First-principles data

r²SCAN+U gives serrabrancaite (MnPO4·H2O) a magnetic moment per atom of 0.0 μB per atom. DFT (PBE) gives Gd2NCl3 (Ibam) a volume per atom of 23 Å^3/atom. DFT (r2SCAN) predicts that ScNiGe (Pnma) has a theoretical density of 6.34 g/cm³, a ΔE vs. competing phases of -59 meV atom⁻¹, a cohesive energy Ec of 5.04 eV per atom and a N(EF) of 0.43 per eV per atom. DFT (r2SCAN) predicts that Ti4NiS8 (F-43m) has a volume per atom of 18 Å^3/atom. hybrid DFT (HSE06) gives MoNbLaKO6 (C2/m) a largest atomic magnetic moment of 1.50 μB and a magnetic polarization J of 0.00 T. DFT (r2SCAN) predicts that AlFe4VTi2 (R-3m) has a magnetic moment per atom of 0.0 μB per atom. r²SCAN+rVV10 gives MnV2Br6 (Pnn2) a volume per atom of 25 Å^3/atom. DFT (PBE) gives NiLa9 (P-6m2) a magnetic moment per atom of 0.0 μB per atom.